Simulation summary

[r2SCAN meta-GGA] AuCu2Zn in No. 119: V/N = 13.5 Å³ per atom
[PET-OMAD-S (machine-learned potential)] PbTe3(100) surface in No. 129, d_slab = 13.4 Å: surface formation energy = 0.27 J m-2
[HSE06 hybrid DFT] Ga2Al3PSb4 in No. 5: V/N = 27.2 Å³ per atom
[r2SCAN meta-GGA] Fe5Ni6Ge in No. 71: V/N = 11.3 Å³ per atom
[HSE06 hybrid DFT] SrAu2ZnSn in I-4m2, neutral Zn vacancy, 25-atom cell: electronic DOS in a window of about ±0.4 eV centered on the Fermi energy = 0.404 states/eV per atom
[DFT-LDA] In2PAs in I212121, Cd substituting for In (site 2 of 3), 1 in 16: calculated energy gap between occupied and unoccupied states = 0.000 eV
[SOGGA] NiMoAlB2 in No. 12: V/N = 10.3 Å³ per atom
[TASK] KCrS2O8 in No. 147: max. atomic spin moment ms = 3.033 μB
[rSCAN] NaMnO4 in No. 14, neutral V_Na, 24-atom supercell, elemental reference states (remark: doubtful: it includes the strain energy of another functional's geometry): defect formation energy = 5.86 eV
[GGA-PBEsol] Zr5Si3 in No. 69, Ga_Si (9-fold site), 1 in every 12 substituted: electronic DOS in a window of about ±0.4 eV centered on the Fermi energy = 0.944 states/eV per atom
[r2SCAN meta-GGA] CrVO4-type TlPO4, In_Tl, 1 in every 6 substituted: ΔE_sub = -2.94 eV
[r2SCAN meta-GGA] BaSr2Te3 in No. 15: elastic Debye temperature θD = 199.3 K
[optB88-vdW] Nb3Si2 in No. 127, Ir_Nb (6-fold site), Ir doping level: 16.7% (remark: doubtful: the average over energy may be far from the value at the Fermi level itself, and can even change the other way): electronic DOS in a window of about ±0.4 eV centered on the Fermi energy = 0.641 states/eV per atom
[HSE06 hybrid DFT] G-phase Ti6Co7Al16, neutral Co_Ti, 29-atom supercell, elemental reference states (remark: doubtful: it includes the strain energy of another functional's geometry): defect formation energy = 0.85 eV
[SevenNet-0 (machine-learned potential)] SrPtF6 in No. 166: V/N = 14.0 Å³ per atom
[GGA-PBEsol] Pd8Zn2P in No. 123, Cd_Zn, 1 in every 8 substituted: electronic DOS in a window of about ±0.4 eV centered on the Fermi energy = 0.680 states/eV per atom